When a Cl_{O} center (site 2 of 4) in Ba3ZrTa2O9 [#123] (1 in 18) is calculated with SevenNet-l3i5 (machine-learned potential), the substitution energy is 4.4 eV.

We ran r2SCAN+rVV10 on a Ca_{Li} center (site 1 of 2) in Föppl-structure LiO (1 in 36) and found that its substitution energy is 0.5 eV.

We ran hybrid DFT (HSE06) on In substituting for Ge in Zr3Nb2Ge3 [P63/mcm] (1 in 12) and found that its substitution energy is 1.7 eV.

We ran r2SCAN+SOC on a Nb_{Ta} center in Ti2TaSb [#131] (1 in 8) and found that its substitution energy is -0.3 eV.

When a Li_{Zn} center (site 3 of 5) in CdZn5Se3Te3 [#8] (1 in 15) is calculated with OFR2 (remark: doubtful: it includes the strain energy of another functional's geometry), the substitution energy is -0.2 eV.

We ran WC on an Al_{Pt} center (12-fold site) in SrPt3P [#12] (1 in 18) (remark: doubtful: it includes the strain energy of another functional's geometry) and found that its substitution energy is -0.1 eV.

We ran r2SCAN+rVV10 on a Fe_{Ge} center (5-fold site) in tetragonal Ru2Ge3 (1 in 24) and found that its substitution energy is 2.1 eV.

When an As_{Se} center (site 2 of 2) in NbSe2 [#8] (1 in 24) is calculated with PET-MAD-S 1.6 (machine-learned potential) (remark: doubtful: it includes the strain energy of another functional's geometry), the substitution energy is 1.6 eV.

When Ga substituting for Zn in ZnAlPS [R3m] (1 in 16) is calculated with rev-vdW-DF2 (remark: doubtful: it includes the strain energy of another functional's geometry), the substitution energy is 1.5 eV.

When Ge substituting for As (site 3 of 4) in Ga4Al3As4Sb3 [P1] (1 in 8) is calculated with DFT (r2SCAN), the substitution energy is 1.3 eV.

We ran hybrid DFT (HSE06) on a Sn_{Si} center in HfNi4Si2 [#136] (1 in 8) and found that its substitution energy is 1.9 eV.

We ran r2SCAN+rVV10 on a Nb_{Zr} center in a sheet of Hf2ZrS4Se2 (1 in 4) (remark: doubtful: it includes the strain energy of another functional's geometry) and found that its substitution energy is 2.4 eV.

When Nb substituting for Al in B2 PdAl [Pm-3m] (1 in 16) is calculated with r2SCAN+D3(BJ)-ATM (remark: doubtful), the substitution energy is 2.4 eV.

When an I_{Br} center in YbOBr [#129] (1 in 8) is calculated with DFT (r2SCAN) (remark: doubtful: it includes the strain energy of another functional's geometry), the substitution energy is 0.6 eV.

When a Sb_{Nb} center in NbMoSe2Te2 [#187] (1 in 4) is calculated with r2SCAN+rVV10, the substitution energy is 3.5 eV.

When a Si_{P} center (site 2 of 4) in In2GaP2As [#8] (1 in 12) is calculated with DFT (PBEsol) (remark: doubtful), the substitution energy is 1.6 eV.

When Pb substituting for Sn in SnGe5Si2 [I-4] (1 in 5) is calculated with DFT (r2SCAN), the substitution energy is 0.5 eV.

When a Si_{Ge} center (8-fold site) in Ca5Ge3 [#140] (1 in 12) is calculated with AM05 (remark: doubtful: it includes the strain energy of another functional's geometry), the substitution energy is 0.5 eV.

When Ge substituting for Ir in Nb3Ir [Pm-3n] (1 in 8) is calculated with r2SCAN-L (remark: doubtful: it includes the strain energy of another functional's geometry), the substitution energy is 0.8 eV.

We ran DFT (PBEsol) on a Cu_{Rh} center in Sr2Rh2Ga3 [#12] (1 in 8) and found that its substitution energy is 1.0 eV.

We ran r2SCAN+rVV10 on a Ni_{Pd} center (13-fold site) in Pd2Bi [#189] (1 in 18) (remark: doubtful: it includes the strain energy of another functional's geometry) and found that its substitution energy is 1.1 eV.

When a La_{Y} center in YZnIn2 [#123] (1 in 8) is calculated with MACE-MPA-0 (machine-learned potential), the substitution energy is 0.1 eV.

We ran hybrid DFT (HSE06) on a Ga_{Sn} center (site 1 of 2) in Ni6AuIn3Sn2 [#25] (1 in 4) and found that its substitution energy is 0.0 eV.

When a Sc_{Nb} center (5-fold site) in Ba2Nb5O9 [#123] (1 in 10) is calculated with r2SCAN+SOC (remark: doubtful: it includes the strain energy of another functional's geometry), the substitution energy is -2.1 eV.

When an As_{N} center in In6NP5 [#156] (1 in 4) is calculated with DFT (r2SCAN), the substitution energy is -2.0 eV.

We ran hybrid DFT (HSE06) on Sn substituting for As in Sc5As4S [I4/m] (1 in 16) and found that its substitution energy is 2.5 eV.

We ran r2SCAN+rVV10 on P substituting for C in PbCO2Cl [C2/m] (1 in 8) (remark: doubtful: it includes the strain energy of another functional's geometry) and found that its substitution energy is 0.2 eV.

When a Zn_{Pt} center (next to 4 Cu and 8 Pt) in Pt6CuSb [#123] (1 in 24) is calculated with DFT (r2SCAN), the substitution energy is -1.0 eV.

We ran PET-OMat-S (machine-learned potential) on a Hg_{Ga} center (site 1 of 2) in Ag2Ga3Al6 [#166] (1 in 12) and found that its substitution energy is 0.5 eV.

We ran DFT (PBEsol) on a Sn_{In} center (site 3 of 3) in Ca2In8Ga [#65] (1 in 24) and found that its substitution energy is 0.0 eV.

When P substituting for S (site 2 of 3) in Cu3AsS4 [Pmn21] (1 in 16) is calculated with r2SCAN+SOC (remark: doubtful: it includes the strain energy of another functional's geometry), the substitution energy is 0.9 eV.

We ran DFT (PBEsol) on an Au_{Sn} center in SnZnCrSe4 [#74] (1 in 4) and found that its substitution energy is 1.2 eV.